r²SCAN gives the point defect P_Ga in gallium nitride (most favourable atomic arrangement for each defect charge) (remark: not checked against measurements) a relaxation volume in charge state +2 with the Fermi level at the valence band maximum of -4.6 Å3, a relaxation volume for q = +2, EF at the CBM of 6.8 Å3, a ∂E^f/∂ε_biax, (001) plane, tensile ε > 0, q = +2, EF = VBM of 28 meV/% and a strain coefficient of the formation energy for uniaxial stress along [100], tension positive, charge state q = +2, EF = VBM of 9 meV/%.
PW6B95-D3(BJ)//ωB97X-D3(BJ) gives the gas-phase silylation Ti(N(CH3)2)3Cp + Si2H6 → Ti(N(CH3)2)2(SiH3)Cp + SiH3N(CH3)2 (remark: not checked against measurements) an enthalpy of the singlet transition state relative to the separated reactants at 298 K of 92.4 kJ/mol.